DFT-PBEsol run on trigonal Ba2SrS3 (barium strontium sulfide) (P-3m1) finished: Hill-averaged shear modulus GH = 28.15 GPa, Hill Young's modulus EH = 70.74 GPa, elastic stiffness c11 = 82.85 GPa, elastic stiffness c12 = 26.60 GPa, elastic stiffness c13 = 35.09 GPa
PET-MAD-S 1.6 (machine-learned potential) run on Cu2GeSe2Te (Imm2) finished: Hill-averaged shear modulus GH = 25.42 GPa, Hill Young's modulus EH = 66.88 GPa, Poisson's ratio (Hill) = 0.315, polycrystalline longitudinal elastic wave velocity vl = 4.038 km/s, transverse elastic wave velocity in the polycrystal = 2.097 km/s, Debye temperature from elastic wave velocities = 244.9 K
DFT (LDA) run on cubic BaSrGe (barium strontium germanide) (F-43m) finished: Hill-averaged shear modulus GH = 12.30 GPa, Hill Young's modulus EH = 32.01 GPa, elastic stiffness c11 = 52.55 GPa, elastic stiffness c12 = 13.91 GPa, elastic stiffness c44 = 9.02 GPa, Poisson's ratio (Hill) = 0.301
PET-MAD-S 1.6 (machine-learned potential) run on TiAlC (P4/nmm) finished: Hill-averaged shear modulus GH = 108.8 GPa, Hill Young's modulus EH = 265.7 GPa, elastic stiffness c11 = 305.4 GPa, elastic stiffness c12 = 88.31 GPa, elastic stiffness c13 = 100.4 GPa, elastic stiffness c33 = 247.5 GPa